Calculated properties

| Formula | System | Method | Remark | Co 2p3/2 binding energy (referenced to the Fermi level, calibrated to one measured line) [eV] |
|---|---|---|---|---|
| adsorbate-free Co (0001) facet | surface Co atom (bonded to 9 Co, and to C of the adsorbate; level with the adsorbate-free surface's top heavy atom) beside intact adsorbed PhSH, surface concentration Γ = 1.19 nm⁻² | PBEsol ΔSCF on r2SCAN+rVV10 geometries | its lab check passed, but had no case like this; its calibration, in a metal, may not carry over; at best metastable, as a reacted form is lower; about the mean of a spin-split line | 778.20 |